Simulation summary

At the r²SCAN+rVV10 level, K2RuONBr5 (space group Pnma, orthorhombic) shows a bulk modulus of 18 GPa. According to r2SCAN, a (110)-oriented Heusler Ru2FeSi surface has a WF of 4.7 eV. According to r²SCAN+rVV10, Li2MoBr6 (space group R-3, rhombohedral) has an interlayer slip barrier per unit area of 1.34 meV/Å^2 and a barrier height for layer gliding (at the higher-barrier gap where there are two) of 1.34 meV/Å^2. According to BEEF-vdW, on RPBE's structures, a (0001)-oriented Ir2Pt surface (space group P-3m1, trigonal) has a BEEF-vdW oxygen adsorption energy E_ads of 0.62 eV, a BEEF-vdW adsorption energy of CO of -1.90 eV and a BEEF-vdW adsorption energy difference E_ads(O) − E_ads(CO) of 2.53 eV. At the r2SCAN level, YZr2S3 (space group Immm, orthorhombic) shows a volume of 19 Å³/atom. According to r2SCAN, a (110)-oriented V2Rh5Ge surface (space group P4/mmm, tetragonal) has a surface energy per unit area of 2.3 J/m^2. At the r2SCAN level, Sc3Ir5Si2 (space group P4/mbm, tetragonal) shows a bulk modulus of 204 GPa. According to r2SCAN, Cs4OsO4 (space group C2/m) has a volume of 25 Å³/atom.